Computed values

According to r²SCAN+rVV10, AuTeBr7 (space group P-1, triclinic) has a formation energy of -0.3 eV/atom.
At the r²SCAN with independent particles and HSE06's gap, at 589 nm level, CaRb2H4 (space group I4/mmm, tetragonal) (gap: HSE06, wavelength: 589, thickness: 500) shows an index of refraction at λ = 589 nm (if hν is below the direct bandgap) of 1.68 and a birefringence at 589 nm (if below the direct band gap) of 0.004.